YNiSb in F-43m
functional: r2SCANh
computed band-gap energy: 0.69 eV

gamma-germanium nitride in Fd-3m, (110) in-plane biaxial strain of -1.6%
functional: HSE06
computed band-gap energy: 3.34 eV

Mg2Mn2S3Te in R3m
functional: PBEsol+DMFT
computed band-gap energy: 2.16 eV

Cu4NiCd intermetallic in P4/mmm
functional: r2SCAN
computed band-gap energy: 0.00 eV